Calculated properties

We ran r2SCAN+rVV10 on a freestanding (0001)-oriented α-Ga2O3 (corundum structure, R-3c) film 10 cation layers thick (indexed on a 5.0 × 5.0 × 13.4 Å cell, bare) (remark: not checked against measurements) and found that its ECoN in cation layer 1 from the surface (mean of both sides) is 4.3, its ECoN in cation layer 2 from the surface (mean of both sides) is 5.9, its ECoN in cation layer 3 from the surface (mean of both sides) is 5.7, its ECoN in cation layer 4 from the surface (mean of both sides) is 5.7 and its ECoN in cation layer 5 from the surface (mean of both sides) is 5.7. We ran r2SCAN+rVV10 on a freestanding Hf0.5Zr0.5O2 membrane with (011) faces and 8 cation layers, derived from the monoclinic P21/c polymorph (Hf and Zr in alternate planes, with 3 H2O taken up on each face per 38 Å² cell) (remark: not checked against measurements; sensitive to the arrangement of H) and found that its effective co-ordination number of cation layer 1, counting inwards from the face whose vacuum level is higher is 6.6, its effective co-ordination number of cation layer 2, counting inwards from the face whose vacuum level is higher is 6.4, its effective co-ordination number of cation layer 3, counting inwards from the face whose vacuum level is higher is 6.6, its effective co-ordination number of cation layer 4, counting inwards from the face whose vacuum level is higher is 6.6, its effective co-ordination number of cation layer 5, counting inwards from the face whose vacuum level is higher is 6.6 and its effective co-ordination number of cation layer 6, counting inwards from the face whose vacuum level is higher is 6.6. When a free-standing (-111) film of 3 cation layers cut from monoclinic (P21/c) ZrO2 (with 4 × (O replaced by 2 F) on each face per 44 Å² cell) is calculated with r2SCAN+rVV10 (remark: not checked against measurements), the ECoN in cation layer 1 from the surface (mean of both sides) is 6.6 and the ECoN in cation layer 2 from the surface (mean of both sides) is 6.7. When an unsupported (100) thin film of I41/amd anatase TiO2 with a thickness of 8 metal-atom layers (2×1 cell, with 4 × (O replaced by NH) on each face per 72 Å² cell) is calculated with r2SCAN+rVV10 (remark: not checked against measurements), the ECoN in cation layer 1 from the surface (mean of both sides) is 4.6, the ECoN in cation layer 2 from the surface (mean of both sides) is 5.7, the ECoN in cation layer 3 from the surface (mean of both sides) is 5.9 and the ECoN in cation layer 4 from the surface (mean of both sides) is 5.9. When a (110)-cut slab of B1-MgO (Fm-3m) with 7 cationic layers and vacuum on both sides (bare) is calculated with r2SCAN+rVV10 (remark: not checked against measurements), the ECoN in cation layer 1 from the surface (mean of both sides) is 3.9, the ECoN in cation layer 2 from the surface (mean of both sides) is 5.9, the ECoN in cation layer 3 from the surface (mean of both sides) is 6.0 and the ECoN in cation layer 4 from the surface (mean of both sides) is 6.0. When a (110)-cut slab of B1-ZnO (Fm-3m) with 5 cationic layers and vacuum on both sides (bare) is calculated with r2SCAN+rVV10 (remark: not checked against measurements), the ECoN in cation layer 1 from the surface (mean of both sides) is 3.9, the ECoN in cation layer 2 from the surface (mean of both sides) is 5.8 and the ECoN in cation layer 3 from the surface (mean of both sides) is 6.0. When a vacuum-separated HfO2 (010) slab containing 6 cation planes and constructed from the non-centrosymmetric orthorhombic structure (space group Pca2_1) (polar axis c, with 1 NH3 taken up on each face per 26 Å² cell) is calculated with r2SCAN+rVV10 (remark: not checked against measurements), the ECoN in cation layer 1 from the surface (mean of both sides) is 6.0, the ECoN in cation layer 2 from the surface (mean of both sides) is 6.8 and the ECoN in cation layer 3 from the surface (mean of both sides) is 6.9. We ran r2SCAN+rVV10 on a freestanding (11-20)-oriented α-Al2O3 (corundum structure, R-3c) film 6 cation layers thick (indexed on a 4.8 × 4.8 × 13.0 Å cell, at -2% biaxial strain, bare) (remark: not checked against measurements) and found that its ECoN in cation layer 1 from the surface (mean of both sides) is 4.2, its ECoN in cation layer 2 from the surface (mean of both sides) is 5.5 and its ECoN in cation layer 3 from the surface (mean of both sides) is 5.8. When a free-standing (001) film of 16 cation layers cut from rutile (P42/mnm) SnO2 (bare) is calculated with r2SCAN+rVV10 (remark: not checked against measurements), the ECoN in cation layer 1 from the surface (mean of both sides) is 4.0, the ECoN in cation layer 2 from the surface (mean of both sides) is 5.9, the ECoN in cation layer 3 from the surface (mean of both sides) is 6.0, the ECoN in cation layer 4 from the surface (mean of both sides) is 6.0, the ECoN in cation layer 5 from the surface (mean of both sides) is 6.0 and the ECoN in cation layer 6 from the surface (mean of both sides) is 6.0.